Simulation summary

| Formula | Space group | Theory | Result |
|---|---|---|---|
| MgAu2Zn | P4/mmm | DFT (r2SCAN) | shortest Au–Zn distance 2.78 angstrom; shortest Mg–Au distance 2.78 angstrom |
| Cs3SbF8 | P63mc | DFT (r2SCAN) | shortest Sb–F distance 1.96 angstrom; shortest Cs–F distance 3.00 angstrom |
| Hf₂MoSb | P4/mmm | DFT (r2SCAN) | shortest Hf–Hf distance 2.94 angstrom; shortest Hf–Mo distance 2.94 angstrom; shortest Hf–Sb distance 3.00 angstrom |
| TiNb₃Mn₈ | Cm | DFT (r2SCAN) | shortest Mn–Mn distance 2.38 angstrom; shortest Ti–Mn distance 2.79 angstrom; shortest Nb–Mn distance 2.81 angstrom |
| C₁₅H₁₉NO₂S | P1̄ | r2SCAN+rVV10 | shortest C–H distance 1.08 angstrom; shortest O–N distance 1.23 angstrom; shortest C–C distance 1.33 angstrom; shortest C–S distance 1.82 angstrom |
| Pb₂Cu(OH)₂Cl₃ | I4₁/acd | r2SCAN+rVV10 | shortest O–H distance 0.97 angstrom; shortest Cu–Cl distance 2.31 angstrom; shortest Pb–O distance 2.37 angstrom |
| FrBaPSe₄ | P2₁/m | r2SCAN+rVV10 | shortest P–Se distance 2.18 angstrom; shortest Ba–Se distance 3.25 angstrom; shortest Fr–Se distance 3.69 angstrom |
| LaMn₆Sn₄Ge₂ | P6/mmm | DFT (r2SCAN) | shortest Mn–Ge distance 2.63 angstrom; shortest Sn–Sn distance 2.81 angstrom; shortest Mn–Sn distance 2.91 angstrom; shortest La–Sn distance 3.04 angstrom |
| TlSrYCl₆ | P3̄1c | r2SCAN+rVV10 | shortest Y–Cl distance 2.64 angstrom; shortest Sr–Cl distance 2.88 angstrom; shortest Tl–Cl distance 3.17 angstrom |
| SrAg₂TeSe₄ | Imma | r2SCAN+rVV10 | shortest Ag–Se distance 2.76 angstrom; shortest Te–Se distance 2.83 angstrom; shortest Sr–Se distance 3.01 angstrom |
| CaSnGe | Cmcm | DFT (r2SCAN) | shortest Ge–Ge distance 2.57 angstrom; shortest Sn–Ge distance 3.03 angstrom; shortest Ca–Ge distance 3.07 angstrom |
| γ-CuI | F-43m | r2SCAN+rVV10 | shortest Cu–I distance 2.59 angstrom |
| LaGd₃O₄Br₄ | Amm2 | r2SCAN+rVV10 | shortest Gd–O distance 2.25 angstrom; shortest La–O distance 2.35 angstrom; shortest Gd–Br distance 3.17 angstrom |
| VCuSb | I4/mmm | DFT (r2SCAN) | shortest V–Cu distance 2.68 angstrom; shortest Cu–Sb distance 2.69 angstrom |
| Na₃ScRh₂O₆ | C2/m | DFT (r2SCAN) | shortest Rh–O distance 2.08 angstrom; shortest Sc–O distance 2.12 angstrom; shortest Na–O distance 2.32 angstrom |
| Er₂Ni₁₂P₇ | P6̄ | DFT (r2SCAN) | shortest Ni–P distance 2.13 angstrom; shortest Er–P distance 2.83 angstrom |